{"compound": "reaction Ru(acac)3* → Ru(acac)2* + acac* on Ru(101̄5) precovered with 4.1 CH₃ per nm²", "system": "1.69 nm² cell, acac: acetylacetonate", "method": "harmonic transition-state theory on optB88-vdW//rev-vdW-DF2", "remark": "the same calculation in rev-vdW-DF2 missed its lab check on clean surfaces' barriers; any barrier to entering the layer is left out; may be too fast, as any rise to the separated fragments isn't counted", "log10(reaction probability per collision from the gas) at 300 °C, site blocking by the layer ignored": 0.0}
{"compound": "Ir(hfac)(CO)₂* → Ir(hfac)(CO)* + CO* on Ir(111) at 23.0 B per nm² precoverage", "system": "1.61 nm² cell, hfac: hexafluoroacetylacetonate", "method": "harmonic transition-state theory on r2SCAN+rVV10//rev-vdW-DF2", "remark": "the same calculation in rev-vdW-DF2 missed its lab check on clean surfaces' barriers; the layer has a lower arrangement that the search missed; the surface itself rearranges; the layer rearranges into a higher form than its reference, and a lower one may exist; the search may have missed a lower arrangement of the layer; may be too fast, as any rise to the separated fragments isn't counted", "log₁₀ of the surface reaction probability per collision from the gas phase at 300 °C": 0.0}